crystal  system  functional  remark  Mo 3d5/2 core-level binding energy relative to EF (calibrated against one experimental peak) [eV]  Mo 3d5/2 chemical shift referenced to the substrate's own Mo 3d5/2 line [eV]
Mo(110)-(2×1) with 0.5 ML of O in threefold hollow sites  surface Mo atom (bonded to H, 2 O and 10 Mo; 1.1 Å below the adsorbate-free surface's top heavy atom) beside reacted SiH3(NMe2) (split into C2H8NSi (on Mo and O) and H (on Mo)), adsorbed at an areal density of 0.89/nm²  RPBE ΔSCF on r²SCAN+rVV10 geometries  its lab check passed, but had no case like this; other products may be lower  228.27  0.37